Calculated properties

compound & system & theory & remark & result \\
\hline
amorphous SiO2 of low density & one H2O molecule, at one cell's bottleneck, centred 3.12 Å from the nearest atom of the undisturbed glass, closest contact H to O 2.25 Å & PBE0-D3(BJ) on r²SCAN+rVV10 geometries & not checked against measurements; the glass is a bond-switching model; a lower path may be missing & activation energy for permeation, from the gas phase to the top of the easiest path through the glass -0.26 eV; diffusion barrier (highest point on the lowest-barrier path through the glass, relative to the lowest-energy site) 0.18 eV \\
amorphous Si2N2O & reaction Si-N + H2O → Si-OH + H-N of one molecule with one Si-N bond, at one 1.87 Å bond picked for a low product, with the attacked Si bonded to 1 O and 3 N, and the leaving N to 3 Si at angles of 89° and 153° to the bond & r²SCAN+rVV10 & a learned potential made the glass & ZPVE contribution to the reactant-complex energy (w.r.t. the infinitely separated molecule and glass) 0.10 eV; ZPE(products) − ZPE(free reactant molecule) − ZPE(empty glass) 0.15 eV \\
bare W(110) & reaction MoO2(acac)2 → C10H13MoO6* + H* (by C-H scission; MoO2(acac)2 = bis(acetylacetonato)dioxomolybdenum), 1.48 nm² cell & rev-vdW-DF2//r²SCAN+rVV10 & not checked against measurements; other bonds change too & ΔE$_{rxn}$ (separated reactants → adsorbed products) -6.38 eV \\
monoclinic (P21/c) Hf0.5Zr0.5O2 with Ge on 3.12% of the cation sites & stress-free, one quasi-random Zr16Hf15GeO64 cell & r²SCAN & not checked against measurements & min(a$_{pc}$, b$_{pc}$, c$_{pc}$) 5.126 Å; middle pseudocubic lattice parameter 5.177 Å; largest of the three pseudocubic cell lengths 5.330 Å \\